Computed values

[r2SCAN + T-matrix and Boltzmann transport] diamond cubic silicon (No. 227), substitutional I, q = +1, without phonon-carrier scattering (remark: this method missed its lab check on dopants that give free carriers; rough, as its electronic state depends on the k-points): phononic thermal conductivity at 300 K with 1 × 10¹⁷ defects per cubic centimeter = 163 W m⁻¹ K⁻¹, κ_lat(300 K) at a defect concentration of 1×10¹⁸ cm⁻³ = 154 W m⁻¹ K⁻¹, phononic thermal conductivity at 300 K with 1 × 10¹⁹ defects per cubic centimetre = 119 W m⁻¹ K⁻¹, phonon thermal conductivity at 300 K and a defect density of 1 × 10²⁰ cm⁻³ = 55.8 W m⁻¹ K⁻¹
[LDA] antipolar orthorhombic (Pbca) ZrO2 with Y on 6.25% of the cation sites and compensating vacancies on 1.56% of the O sites, with the dopants filling adjacent cation planes in turn, normal to the polar phase's b axis, stress-free, Zr30Y2O63 cell (remark: not checked against measurements): energy relative to the polar orthorhombic Pca2_1 phase = -10.3 meV per formula unit
[r2SCAN] P42/nmc ZrO2 with 6.25 cation% Ce layered plane by plane into adjacent cation planes normal to the polar phase's b-axis, Zr30Ce2O64 supercell, cell shape and volume relaxed to zero stress (remark: the same calculation in r2SCAN+rVV10 missed its lab check): energy relative to the polar orthorhombic Pca2_1 phase = 22.3 meV per formula unit
[harmonic transition-state theory on r2SCAN+rVV10//rev-vdW-DF2] decomposition of surface-bound Ru(CH3C(O)CHC(CH2)O) to adsorbed Ru and adsorbed CH3C(O)CHC(CH2)O on ruthenium (10-15) (remark: the same calculation in rev-vdW-DF2 missed its lab check on barriers; no saddle, and the path may rise further): 200 °C forward rate constant, log10(k/s⁻¹) = 1.8, 300 °C forward rate constant, log10(k/s⁻¹) = 3.8, 400 °C forward rate constant, log10(k/s⁻¹) = 5.2, log10 of the backward rate constant in site⁻¹ s⁻¹ at 300 °C and unit coverages = 6.0